DFT results

| Compound | Case | Method | Remark | Result |
|---|---|---|---|---|
| amorphous indium gallium oxide with an atomic In:Ga ratio of 1:5 | O atom (bonded to 3 Ga; 2.88 Å from the defect) (the lower in coupling of 2 such) at an O vacancy holding two H (charge 0; as two H on metals; the missing O was bonded to 3 Ga; nearest metals Ga at 1.9 Å, Ga at 1.9 Å, Ga at 2.1 Å, Ga at 3.1 Å and Ga at 3.6 Å) | HSE06 on r²SCAN geometries | such values missed their lab check; a learned potential made the glass | quadrupole coupling C_Q of ¹⁷O 5.28 MHz |
| amorphous In-Ga oxide (In:Ga = 2:1) | O atom (bonded to 4 In at 2.08 to 2.32 Å), defect-free, quenched sample 3 | LAK on r²SCAN geometries | such values missed their lab check; a learned potential made the glass | quadrupole coupling C_Q of ¹⁷O -0.60 MHz |
| amorphous gallium zinc oxide with an atomic Ga:Zn ratio of 5:1 | O atom (bonded to 2 Ga and 1 Zn at 1.83 to 1.99 Å), defect-free, melt-quenched sample 4 | r²SCAN with semicore states | such values missed their lab check; a learned potential made the glass | quadrupole coupling C_Q of ¹⁷O 5.50 MHz |
| amorphous indium gallium oxide with an atomic In:Ga ratio of 1:1 | O atom (bonded to 1 In and 2 Ga; 3.00 Å from the defect) at an O vacancy holding one H (charge +1; as H on metal; the missing O was bonded to 1 In and 2 Ga; nearest metals Ga at 1.6 Å, In at 2.2 Å, Ga at 2.8 Å, In at 3.4 Å and Ga at 3.6 Å) | LAK on r²SCAN geometries | such values missed their lab check; a learned potential made the glass; includes a lasting rearrangement of the glass | quadrupole coupling C_Q of ¹⁷O 2.48 MHz |
| amorphous Ga-Zn oxide (Ga:Zn = 1:2) | O atom (bonded to 4 Zn; 3.39 Å from the defect) at an O vacancy holding one H (charge -1; as H on metal; the missing O was bonded to 4 Zn; nearest metals Zn at 1.7 Å, Zn at 2.0 Å, Zn at 2.3 Å, Zn at 2.7 Å and Zn at 3.3 Å) | LAK on r²SCAN geometries | such values missed their lab check; a learned potential made the glass; it may ionize in a larger cell; metals trap two of the electrons, and in HSE06 such forms are almost never as stable as charge +1; includes a lasting rearrangement of the glass | quadrupole coupling C_Q of ¹⁷O -2.44 MHz |
| amorphous gallium zinc oxide with an atomic Ga:Zn ratio of 2:1 | O atom (bonded to 2 Ga and 1 Zn; 3.69 Å from the defect) at interstitial H (charge -1; as H on metal; nearest metals Ga at 1.6 Å, Zn at 1.8 Å, Zn at 3.0 Å, Ga at 3.4 Å and Ga at 3.4 Å) | LAK on r²SCAN geometries | such values missed their lab check; a learned potential made the glass; usually not the lowest form at this charge | quadrupole coupling C_Q of ¹⁷O 4.91 MHz |
| amorphous indium zinc oxide with an atomic In:Zn ratio of 1:2 | O atom (bonded to 2 In and 2 Zn; 3.60 Å from the defect) at interstitial H (charge +1; as a hydroxyl; nearest metals Zn at 2.3 Å, Zn at 2.4 Å, In at 2.5 Å, Zn at 2.5 Å and Zn at 2.6 Å) | HSE06 on r²SCAN geometries | such values missed their lab check; a learned potential made the glass | quadrupole coupling C_Q of ¹⁷O 2.67 MHz |
| amorphous indium gallium oxide with an atomic In:Ga ratio of 1:2 | O atom (bonded to 3 Ga; 2.96 Å from the defect) at interstitial H (charge -1; as a hydroxyl; nearest metals Ga at 2.4 Å, In at 2.8 Å, Ga at 2.9 Å, Ga at 3.1 Å and Ga at 3.4 Å) | r2SCAN meta-GGA | such values missed their lab check; a learned potential made the glass; metals trap two of the electrons, and in HSE06 such forms are almost never as stable as charge +1 | quadrupole coupling C_Q of ¹⁷O 5.93 MHz; field-gradient asymmetry η 0.30 |
| amorphous oxide with a metal composition of In:Ga:Zn = 3:2:1 | O atom (bonded to 1 In and 2 Ga; 3.00 Å from the defect) at interstitial H (charge -1; as a hydroxyl; nearest metals Ga at 2.5 Å, In at 2.6 Å, Zn at 2.6 Å, Zn at 3.0 Å and In at 3.1 Å) | LAK on r²SCAN geometries | such values missed their lab check; a learned potential made the glass; it may ionize in a larger cell; metals trap two of the electrons, and in HSE06 such forms are almost never as stable as charge +1; includes a lasting rearrangement of the glass; the sign means little, as η is near 1 | quadrupole coupling C_Q of ¹⁷O -3.94 MHz |
| amorphous In-Ga-Zn oxide (In:Ga:Zn = 1:4:1) | O atom (bonded to 2 In and 1 Ga; 2.69 Å from the defect) at interstitial H (charge -1; as H on metal; nearest metals In at 1.8 Å, In at 3.0 Å, Ga at 3.1 Å, Ga at 3.2 Å and Ga at 3.2 Å) | HSE06 on r²SCAN geometries | such values missed their lab check; a learned potential made the glass; usually not the lowest form at this charge; includes a lasting rearrangement of the glass | quadrupole coupling C_Q of ¹⁷O 5.37 MHz |
| amorphous oxide with a metal composition of In:Ga:Zn = 10:1:1 | O atom (bonded to 3 In and 1 Ga; 3.79 Å from the defect) at two interstitial H from a split H2 (charge 0; as one H on metal and a hydroxyl; the metals nearest to either H are In at 1.9 Å, In at 2.0 Å, In at 2.5 Å, In at 2.6 Å and In at 2.7 Å) | r2SCAN meta-GGA | such values missed their lab check; a learned potential made the glass | quadrupole coupling C_Q of ¹⁷O 2.92 MHz; field-gradient asymmetry η 0.18 |
| amorphous In-Ga-Zn oxide (In:Ga:Zn = 1:3:6) | O atom (bonded to 1 Ga and 2 Zn; 2.89 Å from the defect) at interstitial H (charge -1; as H on metal; nearest metals Zn at 1.6 Å, Zn at 1.7 Å, Zn at 2.9 Å, Zn at 3.1 Å and Zn at 3.2 Å) | LAK on r²SCAN geometries | such values missed their lab check; a learned potential made the glass; usually not the lowest form at this charge; includes a lasting rearrangement of the glass | quadrupole coupling C_Q of ¹⁷O 4.11 MHz |
| amorphous gallium zinc oxide with an atomic Ga:Zn ratio of 1:1 | O atom (bonded to 2 Ga and 2 Zn; 2.62 Å from the defect) at an O vacancy (charge +2; the missing O was bonded to 2 Ga and 1 Zn; nearest metals Ga at 1.6 Å, Ga at 2.0 Å, Zn at 2.0 Å, Zn at 3.0 Å and Zn at 3.4 Å) | LAK on r²SCAN geometries | such values missed their lab check; a learned potential made the glass; includes a lasting rearrangement of the glass | quadrupole coupling C_Q of ¹⁷O -3.83 MHz |
| amorphous indium zinc oxide with an atomic In:Zn ratio of 2:1 | O atom (bonded to 3 In and 1 Zn at 2.00 to 2.30 Å), defect-free, melt-quenched sample 8 | r²SCAN with semicore states | such values missed their lab check; a learned potential made the glass | quadrupole coupling C_Q of ¹⁷O 1.79 MHz |
| amorphous indium zinc oxide with an atomic In:Zn ratio of 5:1 | O atom (bonded to 3 In and 1 Zn; 3.52 Å from the defect) at an O vacancy (charge +2; the missing O was bonded to 3 In and 1 Zn; nearest metals Zn at 2.1 Å, In at 2.4 Å, In at 2.5 Å, In at 2.6 Å and In at 3.1 Å) | LAK on r²SCAN geometries | such values missed their lab check; a learned potential made the glass | quadrupole coupling C_Q of ¹⁷O 1.39 MHz |
| amorphous oxide with a metal composition of In:Ga:Zn = 2:1:3 | O atom (bonded to 4 In; 2.80 Å from the defect) at an O vacancy holding two H (charge +2; as one H on metal and a hydroxyl; the missing O was bonded to 2 In and 2 Zn; nearest metals In at 2.1 Å, In at 2.2 Å, Zn at 2.6 Å, Zn at 3.1 Å and Zn at 3.2 Å) | r2SCAN meta-GGA | such values missed their lab check; a learned potential made the glass | quadrupole coupling C_Q of ¹⁷O 2.37 MHz; field-gradient asymmetry η 0.32 |
| amorphous oxide with a metal composition of In:Ga:Zn = 1:2:1 | O atom (bonded to 2 Ga and 1 Zn; 2.73 Å from the defect) at an O vacancy holding one H (charge +1; as H on metal; the missing O was bonded to 2 Ga and 1 Zn; nearest metals Ga at 1.7 Å, Zn at 2.2 Å, Ga at 2.9 Å, Ga at 3.0 Å and Zn at 3.3 Å) | HSE06 on r²SCAN geometries | such values missed their lab check; a learned potential made the glass; includes a lasting rearrangement of the glass | quadrupole coupling C_Q of ¹⁷O -5.28 MHz |
| amorphous oxide with a metal composition of In:Ga:Zn = 4:1:1 | O atom (bonded to 3 In and 1 Zn; 3.54 Å from the defect) at interstitial H (charge +1; as a hydroxyl; nearest metals In at 2.6 Å, In at 2.7 Å, In at 2.7 Å, In at 3.0 Å and In at 3.1 Å) | LAK on r²SCAN geometries | such values missed their lab check; a learned potential made the glass | quadrupole coupling C_Q of ¹⁷O 1.87 MHz |
| amorphous oxide with a metal composition of In:Ga:Zn = 2:3:1 | O atom (bonded to 1 In and 2 Ga at 1.88 to 2.13 Å), defect-free, melt-quenched sample 5 | r²SCAN with semicore states | such values missed their lab check; a learned potential made the glass | quadrupole coupling C_Q of ¹⁷O 5.95 MHz |